Al3Ru2 [I4/mmm] by r²SCAN -> density of states within about 0.2 eV of the Fermi level 0.242 states/eV per atom
orthorhombic tridymite (SiO2) [C222_1], (1 1 0)-oriented surface, 13.2-Å-thick slab by PBE -> mean distance to the nearest neighbour 1.593 Å, distance between the film's outermost nuclei 12.03 Å, shortest distance between two atoms 1.535 Å
(1 1 0)-oriented delta′-Ti2N surface, 5.8-Å-thick slab by PBEsol -> mean distance to the nearest neighbour 1.970 Å, distance between the film's outermost nuclei 4.287 Å, shortest distance between two atoms 1.907 Å
(1 1 0)-oriented NiPtGeSi surface [Pmm2], 9.5-Å-thick slab by WC -> work function 4.87 eV
(1 0 0)-oriented PtCoGeSi surface [Pmn2_1], 7.0-Å-thick slab by PBEsol -> mean distance to the nearest neighbour 2.301 Å, distance between the film's outermost nuclei 5.453 Å, shortest distance between two atoms 2.208 Å
In2Al2CdMgS8 [Imm2] by PET-OMAD-S (machine-learned potential) -> bulk modulus 74 GPa
MoWSe4 [C2/m], 2D sheet, 1 monolayer by HSE06@PBE -> electron affinity 3.27 eV
Zn2BeCd2Mg3S8 [Cmm2] by r²SCAN -> energy of formation -1.19 eV per atom
TiMoS3Se [P3m1], neutral Mo-on-Se antisite (next to 3 Mo), 36-atom cell by GFN1-xTB (tight binding) (remark: doubtful: it relaxed to a cell whose proportions differ from the given one's by over 8%) -> density of states within about 0.4 eV of the Fermi level 0.506 states/eV per atom
(1 1 0)-oriented InTe surface [C2/m], 8.3-Å-thick slab by PBEsol -> mean distance to the nearest neighbour 2.903 Å, distance between the film's outermost nuclei 7.519 Å, shortest distance between two atoms 2.887 Å
monoclinic NaOH, point defect Vac_O×, 24-atom supercell by PBEsol -> mean outward shift of the defect site's first shell of neighbours -0.769 Å, largest shift of a host atom 0.769 Å
Mo2SeS3, In substituting for Mo (next to 4 S and 2 Se) in a sheet, 25% In by rSCAN -> net spin moment of the cell 1 μB, largest spin moment on one atom 0.485 μB
Heusler AlAu2Mn by PBE -> lattice constant a 6.388 Å, density 12.12 g/cm³, mean distance to the nearest neighbour 2.766 Å, shortest distance between two atoms 2.766 Å [experiment: a = 6.36 Å (L21, 298 K)]
α-SnS [Pnma], (010) surface, 6.0 Å film by PBE+rVV10L -> electron affinity 4.32 eV [experiment: SnS (Pnma): electron affinity = 3.65 eV (single crystal, 300 K, XPS and IPES)]
inverse perovskite SnCa3O by MACE-MPA-0 (machine-learned potential) -> shear modulus (Hill average) 44.40 GPa, Young's modulus (Hill average) 107.2 GPa, elastic constant C11 105.8 GPa, elastic constant C12 38.42 GPa, elastic constant C44 53.40 GPa, Poisson's ratio (Hill average) 0.207
Al12CuRu [Amm2] by r²SCAN (remark: doubtful: the k-mesh, or the interpolation on it, may be too coarse) -> lattice constant a 8.831 Å, lattice constant b 7.543 Å, lattice constant c 6.521 Å